Crystal	Space group	Case	Functional	Result
pyrochlore lanthanum stannate	-	temperature: 300, grain: 20, mass of: O, mass: 4.0	Boltzmann equation in r²SCAN, with O's mass set to 4	Tr(κph)/3 at T = 300 K from the phonon Boltzmann equation at the r2SCAN level, with one atomic species assigned a different mass 12.03 W/mK; lattice thermal conductivity along the most conductive direction at 300 K (BTE, r2SCAN, atomic mass of one element changed) 12.03 W/mK; r2SCAN BTE phonon thermal conductivity κph in the direction of poorest heat conduction at 300 K, with one element assigned a different mass 12.03 W/mK; lattice thermal conductivity anisotropy κ_max/κ_min at 300 K with one element's mass changed (BTE, r2SCAN) 1.00; isotopically pure average lattice thermal conductivity at 300 K (r2SCAN, BTE, one element's mass changed) 12.26 W/mK; average frequency-normalised phonon broadening at 300 K from Boltzmann transport in r2SCAN with a modified mass for one element 1.40 %
Cu2BeSiTe4	I-4	-	r2SCAN meta-GGA	theoretical Kane energy at the minimum direct band gap 1.52 eV
orthorhombic SbSiSe	Pnna	-	HSE06+D3	heat of formation -0.18 eV/atom
cubic AlAcO3(211) slab	Pm-3m	-	r2SCAN meta-GGA	surface formation energy 1.55 J/m2
orthorhombic ZnMgS2	Pna2_1	-	r²SCAN+rVV10	hole effective mass in the heaviest direction 1.74 m_e; vertical energy spacing from the valence band edge to the next band below 0.00 eV; minimum energy spacing between the highest and second-highest valence bands near the band edge 0.00 eV; depth of the highest opposite-spin valence state below the valence band maximum 0.00 eV
monoclinic Ti3GeO8	P2/m	-	HSE06 hybrid DFT	optical permittivity ε_opt 5.41; frequency of the softest optical mode at the Brillouin-zone center 77 cm^-1; maximum phonon frequency ω_max at Γ (with NAC) 841 cm^-1
rhombohedral InNi2PbO6	R3	-	r2SCAN meta-GGA	heat of formation -1.23 eV/atom
tetragonal tricalcium aluminate	I4/mmm	-	HSE06 hybrid DFT	net spin moment 0.00 μB per atom
AgCuInGaTe4	I-4	-	r²SCANh	heat of formation -0.41 eV/atom
monoclinic P2H	C2/m	-	DD-r²SCANH	Eg^dir − Eg (DD-r2SCANH) 0.17 eV
Tl3TaSe4	I-43m	-	AMSET without the carriers' screening of phonons (r²SCAN's bands fitted to HSE06's, with spin-orbit coupling)	AMSET-calculated electron mobility μe at 600 K 4 cm²/(V s); peak n-type thermoelectric power factor S²σ at 600 K from AMSET 9.3 μW/(cm K²); thermoelectric power from AMSET for 10¹⁹ electrons/cm³ at 600 K -439 μV K⁻¹; peak n-type ZT at 600 K with an assumed lattice thermal conductivity 0.32; μe (AMSET, 600 K, second-best axis) 4 cm²/(V s); electron POP scattering rate at 600 K (undoped crystal) 314.5 per ps
Dy4SnTe3	R-3m	-	r²SCAN+rVV10	shear modulus 34 GPa; E 87 GPa